Simulation summary

CdSe2Te4Zn5 (P3m1)
functional: GGA-PBEsol
formation energy: -0.44 eV/atom

Sr2SOCl2 (C2)
functional: RPA@r2SCAN
formation energy: -2.40 eV/atom

AlAuB4 (P6/mmm)
functional: RPA@r2SCAN
formation energy: 0.24 eV/atom

MoAu3Te4 (P-43m)
functional: HSE
remark: doubtful: it includes the strain energy of another functional's geometry
formation energy: -0.04 eV/atom

AgAu2In2Pd3 (R3m)
functional: GGA-PBEsol
formation energy: -0.33 eV/atom

Ba2H3In3Sn3Sr (R3)
functional: LDA
remark: doubtful: it includes the strain energy of another functional's geometry
formation energy: -0.52 eV/atom

Bi3BrO4 (P4/mmm)
functional: AM05
formation energy: -1.20 eV/atom

SrAg4 (I4/mmm)
functional: vdW-DF3-opt2
formation energy: -0.15 eV/atom

PtS2Se4V2 (C2/m)
functional: r2SCAN+D3(BJ)
formation energy: -0.70 eV/atom

Co4CuV4Zn3 (I4mm)
functional: r²SCAN
formation energy: -0.10 eV/atom

CuPt4Zn3 (I4/mmm)
functional: GGA-PBEsol
formation energy: -0.47 eV/atom

VS2 (vanadium disulfide) (P63mc)
functional: RPA@r2SCAN
formation energy: -1.03 eV/atom

S7TeVW3 (P3m1)
functional: r2SCAN+D3(BJ)
formation energy: -0.88 eV/atom

AlCu5Zn4 (P4/mmm)
functional: r²SCAN
formation energy: -0.14 eV/atom

BeMg5NiS8 (Immm)
functional: r²SCAN
formation energy: -1.22 eV/atom

CsCl-type InLa (Pm-3m)
functional: WC
formation energy: -0.54 eV/atom

Ni10SeS7 (P1)
functional: r²SCAN
formation energy: -0.33 eV/atom

SrLi2Cu (Cmcm)
functional: SOGGA
formation energy: 0.06 eV/atom

Ag2BPd6 (Fm-3m)
functional: LDA
remark: doubtful: it includes the strain energy of another functional's geometry
formation energy: -0.15 eV/atom

AuCd4Pt3 (P4/mmm)
functional: PET-OMAD-S (machine-learned potential)
formation energy: -0.28 eV/atom

ordered MnAl1.5Ga1.5 (C222)
functional: HSE
remark: doubtful: it includes the strain energy of another functional's geometry
formation energy: 0.02 eV/atom

GaGe2Rh3 (P6/mmm)
functional: r²SCAN
remark: doubtful: it includes the strain energy of another functional's geometry
formation energy: -0.48 eV/atom

AgNbN2 (R-3m)
functional: PET-OMAD-S (machine-learned potential)
formation energy: -0.44 eV/atom

Cl6NO2Sb (Cmmm)
functional: r2SCAN+D3(BJ)
formation energy: -0.53 eV/atom

Na3TaO4 (sodium orthotantalate) (I-42m)
functional: SCAN
remark: doubtful: it includes the strain energy of another functional's geometry
formation energy: -2.48 eV/atom

CoGe2RuY (I-4m2)
functional: LAK
remark: doubtful: it includes the strain energy of another functional's geometry
formation energy: -0.54 eV/atom

Pt4S3Se7Sn (P3m1)
functional: optB88-vdW
remark: doubtful: it includes the strain energy of another functional's geometry
formation energy: -0.37 eV/atom

BiLi2PS2Se2 (Pm)
functional: PET-MAD-S 1.6 (machine-learned potential)
formation energy: -0.70 eV/atom

HfPd4Zn (F-43m)
functional: OFR2
formation energy: -0.37 eV/atom

CuGe2SeTe2 (Imm2)
functional: PET-OMat-S (machine-learned potential)
formation energy: -0.08 eV/atom

Al4NiPtRu2 (P4mm)
functional: HSE
formation energy: -0.94 eV/atom

C4H7I2NS2 (Cc)
functional: SevenNet-l3i5 (machine-learned potential)
formation energy: -0.15 eV/atom